{"compound": "hydroxylated α-cristobalite SiO₂(101) (single silanols, 4.9 OH/nm²)", "system": "band of the O-H stretch of OH bonded to Ru and Si (one mode per cell) at the reacting site before the step O-Ru(C5H5)* + HCOOH → O-Ru(O2CH)* + CpH (earlier: RuCp2 binds at O-H and loses Cp as CpH), in-plane cell area of 1.6 nm²", "method": "r²SCAN+rVV10", "mean length of the stretching bonds [Å]": 0.963, "Cartesian force constant between the bond's two atoms (along the bond) [eV/Å²]": 48.7}
{"compound": "hydroxylated monoclinic HfO2(-111), with 2.3 terminal OH and 2.3 bridging OH per nm²", "system": "band of the O-H stretch of OH bonded to Hf (one mode per cell) at the reacting site before the step O-H* + SiCl4 → O-SiCl3* + HCl, 1.3 nm² cell", "method": "r²SCAN+rVV10", "remark": "not checked against measurements", "infrared intensity (per cell, field normal to the surface) [km/mol]": 13}